Simulation summary

IrSbTe (space group P213), temperature: 900, bands: hse06, carriers: holes, doping: 19 by strained cells' levels (r2SCAN, without spin-orbit coupling) -> deformation potential E_def of the valence band 1.5 eV
V6Cd3HgAg2Sr4O24 (space group C2/c) by DFT-r2SCAN -> magnetic moment per atom 0.00 μB per atom
Tl3GeTe3 (space group R-3) by optB88-vdW -> computed electronic band gap 0.51 eV
NbTaScCaO3N3 (space group R3), (10-17) face by DFT-r2SCAN (remark: may be polar) -> surface energy σ 1.61 J/m^2
Li5B6C6 (space group P-31m), spin-orbit: if heavy by DFT-r2SCAN -> r2SCAN electron-phonon resistivity at 300 K in the lowest-resistivity direction, including any SOC correction 20.27 uOhm cm, r2SCAN electrical resistivity anisotropy ratio (max/min, including any SOC correction) 1.91, electrical resistivity due to phonon scattering at 77 K in the Ziman approximation, using r2SCAN with any correction for spin-orbit interaction 0.65 uOhm cm, phonon-limited (1/ρ)(dρ/dT) at T = 300 K 0.667 % per K, r2SCAN Drude scattering time τ of electrons at 300 K, including any SOC correction 15.0 fs, unscreened plasma frequency (r2SCAN, spin-orbit corrected where applicable) 3.68 eV
FeGa3 (space group P42/mnm), (212) surface, no spin by DFT-r2SCAN (remark: may be polar) -> surface energy σ 1.52 J/m^2
VO2F (space group Cc), (0 1 0) face by DFT-r2SCAN -> surface energy σ 0.42 J/m^2
InGa3Se4 (space group Pnma) by r2SCAN+rVV10 -> E_form -0.65 eV/atom